{"compound": "silanol-terminated SiO2 (α-cristobalite, (101) face) with 4.9 single ≡Si–OH sites per nm²", "system": "Cl atom (in Cl2HHfS; bonded to Hf; one of 2 alike) of the adsorbed product of the step O-HfCl3* + H2S → O-HfCl2(SH)* + HCl (earlier: HfCl4 binds at O-H and loses Cl as HCl), surface coverage 0.61 nm⁻²", "method": "PBEsol ΔSCF on r2SCAN+rVV10 geometries", "remark": "not checked against measurements; the product may have lower forms", "Cl 2p3/2 binding energy shift relative to Cl bonded to Hf in gas-phase HfCl4 [eV]": -1.47}